First-principles data

r2SCAN + harmonic transition-state theory run on SiO2 on strained Si0.75Ge0.25(001), lattice-matched in-plane to Si, Si dangling bond (backed by two Si and one Ge, a centre of the Pb family) near the interface, 0.9 Å into the Si0.75Ge0.25 from interface 1, total charge 0, reaction: Si• + NH3 → Si-NH2 + H (remark: one path at one site in one model; the bonds that change differ from those named; the released atom ends up bonded, not free; may include a change elsewhere in the stack; the products have a lower arrangement; only H's modes are counted; no tunnelling; not checked against measurements) finished: kinetic isotope effect on the reverse rate, hydrogen over deuterium (at 125 °C) = 2.3, kinetic isotope effect on the reverse rate, hydrogen over deuterium (at 400 °C) = 1.8
r2SCAN + harmonic transition-state theory run on oxygen atom at a regular site near the amorphous HfO2/amorphous InGaZnO4 interface, 1.4 Å into the amorphous InGaZnO4 from interface 1, total charge +1, reaction: O-H → H on another O, sought towards the channel's middle (remark: one path at one site in one model; the products have a lower arrangement; only H's modes are counted, with one too many at the saddle; no tunnelling; not checked against measurements) finished: kinetic isotope effect on the reverse rate, hydrogen over deuterium (at 125 °C) = 1.6, kinetic isotope effect on the reverse rate, hydrogen over deuterium (at 400 °C) = 1.2
r2SCAN + harmonic transition-state theory run on regular Si-O bond near the interface of SiO2 on Si(001), 0.7 Å into the amorphous SiO2 from interface 1, total charge 0, reaction: among the atoms of Si-O + H2O, a step that breaks O-H and forms Si-O and O-H (remark: one path at one site in one model; a more direct path may be much lower; only H's modes are counted; no tunnelling; not checked against measurements) finished: kinetic isotope effect on the reverse rate, hydrogen over deuterium (at 125 °C) = 3.3, kinetic isotope effect on the reverse rate, hydrogen over deuterium (at 400 °C) = 2.2
r2SCAN + harmonic transition-state theory run on O vacancy near the amorphous Al2O3/amorphous InGaZn4O7 interface, 1.3 Å into the amorphous Al2O3 from interface 2, total charge +1, reaction: H in the O vacancy → the vacancy + H on a nearby anion (remark: one path at one site in one model; the products have a lower arrangement; only H's modes are counted; no tunnelling; not checked against measurements) finished: kinetic isotope effect on the reverse rate, hydrogen over deuterium (at 125 °C) = 3.9, kinetic isotope effect on the reverse rate, hydrogen over deuterium (at 400 °C) = 2.3
r2SCAN + harmonic transition-state theory run on Si dangling bond (backed by two O and one Ge) near the interface of SiO2 on Ge(001), 1.1 Å into the amorphous SiO2 from interface 2, total charge +1, reaction: Si-H + H on an anion → bare Si + H2 (remark: one path at one site in one model; the bonds that change differ from those named; only H's modes are counted, with one too many at the saddle; no tunnelling; the same calculation in HSE06 missed its lab check) finished: kinetic isotope effect on the reverse rate, hydrogen over deuterium (at 125 °C) = 1.8, kinetic isotope effect on the reverse rate, hydrogen over deuterium (at 400 °C) = 1.6
r2SCAN + harmonic transition-state theory run on C_3≡Si• defect near the interface of SiO2 on the polar faces of 4H-SiC, 0.8 Å into the 4H-SiC from interface 1, the Si face, (0001), of 4H-SiC against SiO2, total charge -1, reaction: Si-H → H in one of that atom's back bonds (remark: one path at one site in one model; the bonds that change differ from those named; only H's modes are counted; no tunnelling; the same calculation in HSE06 missed its lab check) finished: kinetic isotope effect on the reverse rate, hydrogen over deuterium (at 125 °C) = 2.3, kinetic isotope effect on the reverse rate, hydrogen over deuterium (at 400 °C) = 1.8
r2SCAN + harmonic transition-state theory run on regular hafnium-oxygen bond near the interface of amorphous HfO2 on amorphous InGa3Zn2O8, 3.0 Å into the amorphous HfO2 from interface 1, total charge 0, reaction: Hf-O + H2 → Hf-H + H-O (remark: one path at one site in one model; the products have a lower arrangement; only H's modes are counted; no tunnelling; not checked against measurements) finished: kinetic isotope effect on the reverse rate, hydrogen over deuterium (at 125 °C) = 3.5, kinetic isotope effect on the reverse rate, hydrogen over deuterium (at 400 °C) = 2.3
r2SCAN + harmonic transition-state theory run on near-interface N dangling bond with mixed back bonds (two Ga, one Al) for SiO2 on polar-oriented Al0.25Ga0.75N, 0.8 Å into the Al0.25Ga0.75N from interface 2, the N face, (000-1), of Al0.25Ga0.75N against SiO2, total charge 0, reaction: N• + H2 → N-H + H (remark: one path at one site in one model; only H's modes are counted; no tunnelling; not checked against measurements) finished: kinetic isotope effect on the reverse rate, hydrogen over deuterium (at 125 °C) = 1.2, kinetic isotope effect on the reverse rate, hydrogen over deuterium (at 400 °C) = 1.2
r2SCAN + harmonic transition-state theory run on an N vacancy near the interface of Si3N4 on the polar faces of GaN, 3.9 Å into the GaN from interface 1, the Ga face, (0001), of GaN against Si3N4, total charge +1, reaction: the N vacancy + H2 → 2 H on its cations (remark: one path at one site in one model; only H's modes are counted; no tunnelling; not checked against measurements) finished: kinetic isotope effect on the reverse rate, hydrogen over deuterium (at 125 °C) = 1.4, kinetic isotope effect on the reverse rate, hydrogen over deuterium (at 400 °C) = 1.4
r2SCAN + harmonic transition-state theory run on a regular O atom near the interface of amorphous Al2O3 on amorphous InGa3Zn2O8, 1.2 Å into the amorphous Al2O3 from interface 1, total charge +1, reaction: O-H → H on another O, sought towards the channel's middle (remark: one path at one site in one model; the products have a lower arrangement; only H's modes are counted, with one too many at the saddle; no tunnelling; not checked against measurements) finished: kinetic isotope effect on the reverse rate, hydrogen over deuterium (at 125 °C) = 1.3, kinetic isotope effect on the reverse rate, hydrogen over deuterium (at 400 °C) = 1.2
r2SCAN + harmonic transition-state theory run on oxygen atom at a regular site near the amorphous HfO2/amorphous In2O3 interface, 4.2 Å into the amorphous In2O3 from interface 2, total charge +1, reaction: O-H → H on another O, sought towards the channel's middle (remark: one path at one site in one model; an end point may not be fully relaxed; may include a change elsewhere in the stack; the path dips below its end; only H's modes are counted; no tunnelling; not checked against measurements) finished: kinetic isotope effect on the reverse rate, hydrogen over deuterium (at 125 °C) = 3.6, kinetic isotope effect on the reverse rate, hydrogen over deuterium (at 400 °C) = 2.3
r2SCAN + harmonic transition-state theory run on gallium dangling bond back-bonded to three nitrogen atoms near the interface of SiO2 on polar GaN faces, 0.7 Å into the GaN from interface 1, the Ga face, (0001), of GaN against SiO2, total charge 0, reaction: Ga• + H2 → Ga-H + H (remark: one path at one site in one model; the released atom ends up bonded, not free; only H's modes are counted; no tunnelling; not checked against measurements) finished: kinetic isotope effect on the reverse rate, hydrogen over deuterium (at 125 °C) = 3.2, kinetic isotope effect on the reverse rate, hydrogen over deuterium (at 400 °C) = 2.0
r2SCAN + harmonic transition-state theory run on regular indium-oxygen bond near the interface of amorphous Al2O3 on amorphous InGaZnO4, 3.3 Å into the amorphous InGaZnO4 from interface 2, total charge 0, reaction: In-O + HF → In-F + H-O (remark: one path at one site in one model; more than one step, with one saddle converged; only H's modes are counted; no tunnelling; not checked against measurements) finished: kinetic isotope effect on the reverse rate, hydrogen over deuterium (at 125 °C) = 1.2, kinetic isotope effect on the reverse rate, hydrogen over deuterium (at 400 °C) = 1.2
r2SCAN + harmonic transition-state theory run on threefold-coordinated Ga with a dangling bond, bonded to two As and one O, near the interface of Al2O3 on the cation-terminated In0.5Ga0.5As(001) surface, 0.5 Å into the In0.5Ga0.5As from interface 1, the upper cation-terminated (001) face of In0.5Ga0.5As against Al2O3, total charge +1, reaction: Ga-H + H in a bond of the channel → bare Ga + H2 (remark: one path at one site in one model; the bonds that change differ from those named; the products have a lower arrangement; only H's modes are counted; no tunnelling; not checked against measurements) finished: kinetic isotope effect on the reverse rate, hydrogen over deuterium (at 125 °C) = 2.6, kinetic isotope effect on the reverse rate, hydrogen over deuterium (at 400 °C) = 2.2
r2SCAN + harmonic transition-state theory run on Si2N• center near the Si3N4/Si(001) interface, 3.1 Å into the amorphous Si3N4 from interface 1, total charge 0, reaction: N• + H2 → N-H + H (remark: one path at one site in one model; the products have a lower arrangement; only H's modes are counted; no tunnelling; not checked against measurements) finished: kinetic isotope effect on the reverse rate, hydrogen over deuterium (at 125 °C) = 2.9, kinetic isotope effect on the reverse rate, hydrogen over deuterium (at 400 °C) = 2.1
r2SCAN + harmonic transition-state theory run on regular O atom near the interface of amorphous Al2O3 on ZnO(11-20), 1.3 Å into the amorphous Al2O3 from interface 2, total charge +1, reaction: O-H → H on another O, sought towards the channel's middle (remark: one path at one site in one model; only H's modes are counted; no tunnelling; not checked against measurements) finished: kinetic isotope effect on the reverse rate, hydrogen over deuterium (at 125 °C) = 3.9, kinetic isotope effect on the reverse rate, hydrogen over deuterium (at 400 °C) = 2.5